Computed values

GGA-PBEsol predicts that a two-dimensional (2D) nanosheet of SnSSe (at the lattice parameters of PtSSe) (remark: doubtful) has an EA of 5.23 eV.

HSE predicts that a two-dimensional (2D) nanosheet of AuCuO4F2 has an EA of 5.92 eV.

GGA-PBEsol predicts that a two-dimensional (2D) nanosheet of molybdenum(IV) selenide has an EA of 3.80 eV.

HSE06@PBE predicts that a two-dimensional (2D) nanosheet of germanium(II) selenide (ε_biax = -1% in plane) has an EA of 3.08 eV.

DFT-LDA predicts that a two-dimensional (2D) nanosheet of indium(II) sulfide has an EA of 4.64 eV.

r²SCAN predicts that a two-dimensional (2D) nanosheet of GeBi2Te4 (ε_biax = +2% in plane) has an EA of 4.43 eV.

optB88-vdW gives a sheet of W2Se3S (remark: doubtful) an EA of 3.59 eV.

GGA-PBEsol gives a two-dimensional (2D) nanosheet of WMoTe4 (ε_biax = +2.4% in plane) an EA of 3.97 eV.

r²SCAN predicts that a two-dimensional (2D) nanosheet of GaSbSe2Te (remark: doubtful) has an EA of 5.23 eV.

HSE06@PBE predicts that a two-dimensional (2D) nanosheet of diarsenic triselenide has an EA of 4.31 eV.

GGA-PBEsol gives a two-dimensional (2D) nanosheet of GaGe2SbS5 (remark: doubtful) an EA of 4.54 eV.

LDA+SOC predicts that a sheet of WMoS4 (+3% biaxial strain in its plane) has an EA of 4.74 eV.